| compound | symmetry | system | theory | remark | result |
|---|---|---|---|---|---|
| a C dangling bond (backed by three Si) near the interface of SiO2 on the polar faces of 4H-SiC (model 3) | - | 0.7 Å into the 4H-SiC from interface 2, the C face, (000-1), of 4H-SiC against SiO2, total charge +1, reaction: C-H → bare C + H in a nearby bond | DFT-HSE06 | one path at one site in one model; the bonds that change differ from those named; the products have a lower arrangement; this method missed its lab check | reverse activation energy 0.78 eV; reaction energy, ΔE 2.39 eV |
| regular Si–Si bond near the relaxed Si0.5Ge0.5(001)/SiO2 interface | - | 0.7 Å into the Si0.5Ge0.5 from interface 2, at a site bonded to 1 Ge + 1 O + 2 Si, Fermi level at the VBM of Si0.5Ge0.5 | DFT-r2SCAN | one site in one model; not checked against measurements | E_f(0) vs. as-built neutral site 0.00 eV |
| NbAl3 (niobium trialuminide) | No. 139 | D022, uniaxial [001] tension under a fixed hydrostatic pressure of 4 GPa, all other stress components relaxed, stress and strain taken as increments from the hydrostatic state | DFT-PBEsol | - | true tensile stress at 15% strain 30.4 GPa |
| corundum (alumina) | - | Y replacing Al paired with F replacing O, charge 0, spin 1/2, about C1 symmetry, nucleus: F with 2 Al at 1.72 to 1.86 Å and 1 Y at 2.12 Å, part of the defect, 2.12 Å from the atom with the most spin | r2SCAN on HSE06 geometries | this charge is never the stable one | spin density integrated over the atom's Voronoi cell 0.113 electrons |
| rhombohedral perovskite lanthanum aluminate | - | Si replacing Al paired with Hf replacing Al, charge +2, C1 symmetry, atom: the defect's Si, with 6 O as neighbours | DFT-r2SCAN | - | on-site force constant along the stiffest axis (all other atoms fixed) 29.3 eV/Å²; middle eigenvalue of the on-site force-constant matrix with all other atoms held fixed 23.8 eV/Å²; on-site IFC (softest axis, other atoms fixed) 23.0 eV/Å² |
| SiO2(101) surface (α-cristobalite) bearing 4.9 OH/nm² as single silanols | - | reaction O-SiH2(NEt2)* + OH → O-SiH2(OH)* + NEt2 (ligand's substitution by a radical; following O-H* + SiH2(NEt2)2 → O-SiH2(NEt2)* + HNEt2; the grafted Si is bonded to one O of the surface), A = 1.63 nm² per surface cell | ωB97M-V//r2SCAN+rVV10 with a CCSD(T) cluster correction | not checked against measurements | energy change on going from the separated reactants to the separated products -1.19 eV; reaction energy to the adsorbed product state, referenced to the separated reactants, before desorption -1.94 eV; energy needed to release the adsorbed product into the gas phase 0.76 eV |
| gas-phase ligand-exchange reaction Hf(C2H5)2F2 + Zn(C2H5)2 → Hf(C2H5)3F + Zn(C2H5)F | - | - | PBE0-D3(BJ)//ωB97X-D3(BJ) | not checked against measurements | enthalpy change from reactants to products at 298 K 119.1 kJ/mol |
| aqueous conversion of [Sr(C10H12N2O8)(H2O)3]²⁻ (tricapped trigonal prismatic, singlet, ligand bound by 2 amine N and 4 carboxyl O) to [Sr(C10H12N2O8)(H2O)]²⁻ (pentagonal bipyramidal, singlet, ligand bound by 2 amine N and 4 carboxyl O) | - | balanced by liquid water; ligand, in any protonation state: ethylenediaminetetraacetate | r2SCAN-D4/SMD//B3LYP-D4 with no outer waters | not checked against measurements | ΔG° at 25 °C -11.8 kJ/mol |
| wurtzite AlN | P63mc | Zr on Al's site next to a vacancy of Al, charge 0, spin 1, about Cs symmetry, nucleus: N with 2 Al at 1.81 Å and 1 Zr at 1.95 Å, 3.31 Å from the atom with the most spin | DFT-HSE06 | - | ¹⁴N A-tensor eigenvalue of smallest magnitude 1.34 MHz; ¹⁴N HFC principal value A_ii (second largest in magnitude) 1.69 MHz; largest-magnitude principal value of the ¹⁴N hyperfine tensor 4.38 MHz; core-polarization contribution to the ¹⁴N isotropic hyperfine coupling constant -1.01 MHz |
| In-Ga-O in the amorphous phase (In:Ga at. ratio 2:1) | - | Ga atom (bonded to 5 O; 3.96 Å from the defect) (the higher in shift of 2 such) at an O vacancy (charge +2; the missing O was bonded to 4 In; nearest metals In at 2.2 Å, In at 2.4 Å, In at 2.6 Å, In at 2.7 Å and In at 3.5 Å) | DFT-r2SCAN | not checked against measurements; a learned potential made the glass; without the cell's charged background, about 0.2 eV higher per unit of positive charge; with the core hole its sign may differ | Ga 1s XPS binding energy shift (initial-state approximation) referenced to the mean of all Ga sites in the defect-free film 0.24 eV; change in the atom's initial-state Ga 1s binding energy on introducing the defect 0.24 eV |
| HfZrO4 (HZO) | No. 7 | O vacancy paired with La replacing Hf, polar orthorhombic phase, Hf and Zr in alternate (001) planes, charge +1, on the O site with 2 Hf at 2.04 to 2.13 Å and 1 Zr at 2.17 Å, atom: Zr with 6 O at 2.02 to 2.17 Å, 2.4 Å from the defect | DFT-r2SCAN | - | ground-state partial charge on zirconium from Bader analysis 2.61 e; Δq_Bader(Zr) relative to the pristine bulk -0.06 e |
| Al2SbAs | No. 115 | H replacing As, ordered phase of the alloy | DD-RSH-CAM | - | minimum H–Al interatomic distance in charge state +2 1.87 Å; H dopant offset from the lattice site at q = +2 1.10 Å; minimum H–Al interatomic distance in charge state 0 1.79 Å; H dopant offset from the lattice site at q = 0 1.40 Å; minimum H–Al interatomic distance in charge state -2 1.62 Å; H dopant offset from the lattice site at q = -2 1.24 Å |
| reaction N2H4* + I* → NH2NH* + HI* on the Hf/N-terminated HfN(100) surface | - | - | harmonic transition-state theory on optB88-vdW//rev-vdW-DF2 | the same calculation in rev-vdW-DF2 missed its lab check on barriers; freeing the products takes more than this barrier; a lower minimum lies just before the saddle; probably too high; no saddle, and the path may rise further; a reactant or product has no intact minimum | log₁₀(k_1/s⁻¹), forward step, per site with θ = 1 for each adsorbed reactant, T = 200 °C -1.5; log₁₀(k_1/s⁻¹), forward step, per site with θ = 1 for each adsorbed reactant, T = 300 °C 1.2; log₁₀(k_1/s⁻¹), forward step, per site with θ = 1 for each adsorbed reactant, T = 400 °C 3.2 |
| diamond cubic silicon | No. 227 | Ni interstitial defect paired with In on a lattice site, spin magnetic moments of 1 and 0 μB in charge states 0 and -1, respectively, metastable in charge state -1 | DD-r2SCAN | such barriers missed their lab check, and real ones can be far lower | classical electron capture barrier at charge 0 from the configuration coordinate diagram 0.62 eV; ΔE_b for e⁻ capture (Marcus), initial charge state 0 0.35 eV; hole capture barrier from Marcus theory (initial charge state -1) 1.17 eV |
| decomposition of SiHBr3* into SiBr3* and H* over Si/Ti-terminated TiSi2(131) in the C54 phase (lattice constants ordered a < b < c) | - | - | harmonic transition-state theory on RPBE//rev-vdW-DF2 | it probably has a faster way to split | log10 of the forward rate constant in s⁻¹ at 200 °C 12.9; log10 of the forward rate constant in s⁻¹ at 300 °C 13.0; log10 of the forward rate constant in s⁻¹ at 400 °C 13.0; log10(k_rev/s⁻¹) at 300 °C, per site at unit coverages 2.4; log10 of the fraction of gas-phase collisions with the surface that lead to reaction at 300 °C -2.4 |
| zircon-type ZrSiO4 | - | N interstitial defect, lowest-energy state along the hop path | DFT-PBEsol | a rival form or path lies close; not checked against measurements | Ω_rel for q = -3 with E_F at the valence-band maximum 5.7 Å^3; relaxation volume of the defect with charge -3, electron chemical potential at the CBM -6.7 Å^3 |
| VSi2 | P6222 | C40 structure, in shear on (0001) along [-12-10], other stresses relaxed | DFT-r2SCAN | - | normal strain ε_n across the shear plane at γ = 19.2% 1.7 %; normal strain ε_n across the shear plane at γ = 20.1% 1.9 %; normal strain ε_n across the shear plane at γ = 21% 2.0 %; normal strain ε_n across the shear plane at γ = 24.5% 1.7 % |
| monoclinic HfO2(010) between W(110) electrodes | - | added C atom (bonded to 3 W at 2.09 to 2.21 Å and 2 Hf at 2.23 to 2.38 Å; 1.4 Å outside the electrode's outer plane) at C on O's site (1.4 Å outside the electrode's outer plane) in a stack | r2SCAN ΔSCF | atoms' shifts narrowly missed their lab check; one small model of the interface; atoms move off their sites; the oxide's binding energies are probably too high | C 1s CEBE (zero at E_F, scale calibrated to one measured line) 282.51 eV |
| Re on W's site in free-standing monolayer WSe2 (2H) under 2% biaxial tension | - | - | dielectric-dependent range-separated hybrid r2SCAN | a charge is only barely stable; such values missed their lab check | (0/-) defect level above the top of the valence band 2.17 eV; (0/-) defect level below the bottom of the conduction band 0.11 eV; position of the 0/-1 defect transition level relative to E_vac -3.67 eV |
| the reaction SiCl2I* → SiCl2* + I* on Si/Ti-terminated Ti5Si3(0001) | - | - | harmonic transition-state theory on optB88-vdW//rev-vdW-DF2 | the same calculation in rev-vdW-DF2 missed its lab check on barriers; the program warned about an electronic state | log10 of the forward rate constant in s⁻¹ at 200 °C 6.4; log10 of the forward rate constant in s⁻¹ at 300 °C 7.4; log10 of the forward rate constant in s⁻¹ at 400 °C 8.2; log10(k_rev/s⁻¹) at 300 °C, per site at unit coverages -5.4 |
| V2N (divanadium nitride) | No. 162 | Y diffusing by the vacancy mechanism, V-site substitutional–vacancy pair, vacancy also on the V site | PBEsol on r2SCAN geometries | not checked against measurements | impurity–vacancy binding energy (positive if attractive) 1.23 eV |
| clean copper (110) surface | - | ordered monolayer of the amine C18H39N (R-NH2 → RNH2*, R = octadecyl), surface density 5.58 molecules per nm², 1 in each cell | optB88-vdW on rev-vdW-DF2 geometries | not checked against measurements; a thicker slab binds a little more weakly | energy of reaction per attached molecule starting from the unfunctionalised substrate and the gas (negative if downhill) -2.78 eV |
| amorphous HfO2 with 6.7 OH groups/nm² | - | C atom (bonded to 2 H, N and C; one of 2 alike) of intact adsorbed SiH3(NEt2), θ = 0.84 nm⁻² | r2SCAN ΔSCF on r2SCAN+rVV10 geometries | its lab check passed, but had no case like this; one small patch, and a learned potential made the glass | C 1s core-level binding energy (CLBE, from the surface's pre-adsorption vacuum level, aligned to one measured peak) 290.40 eV |
| amorphous InGaZnO_x (In/Ga/Zn molar ratio 2/1/2) | - | O atom (bonded to 1 In, 1 Ga and 1 Zn; to 2 In and 1 Ga without the defect; 2.50 Å from the defect) at interstitial H (charge -1; as a hydroxyl; nearest metals Zn at 2.3 Å, Zn at 2.4 Å, In at 2.4 Å, Zn at 2.5 Å and Ga at 3.3 Å) | DFT-r2SCAN | such values missed their lab check; a learned potential made the glass; it may ionize in a larger cell; metals trap two of the electrons, and in HSE06 such forms are almost never as stable as charge +1 | ¹⁷O NMR quadrupolar coupling parameter C_Q 4.53 MHz; EFG asymmetry parameter η 0.45 |
| amorphous In-Ga-Zn oxide (In:Ga:Zn = 1:3:6) | - | O atom (bonded to 2 Ga and 2 Zn; 3.79 Å from the defect) at an O vacancy holding one H (charge -1; as H on metal; the missing O was bonded to 1 In, 1 Ga and 2 Zn; nearest metals Zn at 1.6 Å, Zn at 1.8 Å, Ga at 2.2 Å, In at 2.3 Å and Zn at 2.6 Å) | DFT-r2SCAN | not checked against measurements; a learned potential made the glass; it may ionize in a larger cell; metals trap two of the electrons, and in HSE06 such forms are almost never as stable as charge +1; without the cell's charged background, about 0.2 eV higher per unit of positive charge; with the core hole its sign may differ | O 1s XPS binding energy shift (initial-state approximation) referenced to the mean of all O sites in the defect-free film 0.18 eV; change in the atom's initial-state O 1s binding energy on introducing the defect -0.30 eV |
| gaseous Ti(O)H | - | name: hydridooxotitanium | binary-encounter-Bethe (BEB) theory on G0W0 levels//ωB97X-D3(BJ) | not checked against measurements | electron-impact ionization rate constant (Maxwellian EEDF, T_e = 2 eV) 3.5e-16 m³/s; electron-impact ionization rate constant (Maxwellian EEDF, T_e = 3 eV) 2.4e-15 m³/s; electron-impact ionization rate constant (Maxwellian EEDF, T_e = 5 eV) 1.3e-14 m³/s; electron-impact ionization rate constant (Maxwellian EEDF, T_e = 10 eV) 5.5e-14 m³/s |
| a regular Ge-Ge bond with added H and OH near the interface of GeO2 on Ge(001) | - | 1.1 Å into the Ge from interface 1 | HISS | one site in one model; a lower structure may be missing; not checked against measurements | passivation energy relative to molecular H2 and O2, E_F at Ge mid-gap, negative when exothermic -2.42 eV; passivation reaction energy (negative if exothermic) from H2O (Fermi level at mid-gap of Ge) 0.34 eV |
| In-Ga-O in the amorphous phase (In:Ga at. ratio 1:5) | - | Ga atom (bonded to 5 O; 3.26 Å from the defect) at interstitial H (charge -1; as a hydroxyl; nearest metals Ga at 2.5 Å, In at 2.7 Å, Ga at 2.7 Å, Ga at 2.9 Å and Ga at 2.9 Å) | LAK on r2SCAN geometries | such values missed their lab check; a learned potential made the glass; metals trap two of the electrons, and in HSE06 such forms are almost never as stable as charge +1 | ⁷¹Ga NMR quadrupolar coupling parameter C_Q 8.8 MHz |
| cleavage of the Sn–O bond of the tin silicate cluster model SnF3-OSi(OH)3 by HF2⁻ in water | - | 3 additional explicit H₂O, etchant at 1 mol L⁻¹, path starting with binding of the new group at the metal center | PBE0-D3(BJ)/SMD//B3LYP-D4 | this method missed its lab check; includes the metal's uptake of water; the metal may hold too few waters; forms with a further bridge, which can be much lower, were left out | relative Gibbs energy of IM3 (bond unbroken, new non-aqua ligand on the metal center, separated reactants = 0, 25 °C) -149.4 kJ/mol; G(TS4) − G(separated reactants) for Sn-O cleavage at 25 °C -88.8 kJ/mol; Gibbs free energy of the product complex relative to the separated reactants at 25 °C -157.6 kJ/mol |
| wurtzite gallium nitride | - | Be interstitial defect paired with Fe replacing Ga, charge 0, Cs symmetry, local vibrational mode: the highest of 4 found about its light atoms | PBEsol at r2SCAN's lattice | - | vibrational frequency in the harmonic approximation 939 cm-1 |
| In on Si's site near the interface of amorphous SiO2 on amorphous InGaZnO4 | - | 0.2 Å into the amorphous SiO2 from interface 1, at a site bonded to 4 O | DFT-HSE06 | one site in one model; involves a charge at which the stack's own anions bond to each other; a charge may be bound only by the small cell; this method missed its lab check | effective correlation energy U_eff at charge state 0 0.86 eV |
| bare Ti(0001) | - | ordered monolayer of the phosphonic acid C8H19O3P (R-PO(OH)2 → RPO3H* + ½ H2, R = octyl) | rev-vdW-DF2 | this kind of calculation missed its lab check; r2SCAN+rVV10's magnetism here may be an artefact; at one density or more, without spin, though the layer may be magnetic; at one density or more, a packing with broken molecules is lower, so the layer may not last; at one density or more, a packing that reacted further is lower, so the layer may not last | most favourable monolayer density in terms of energy per molecule (of 3.37, 3.85 and 4.49) 3.37 molecules/nm² |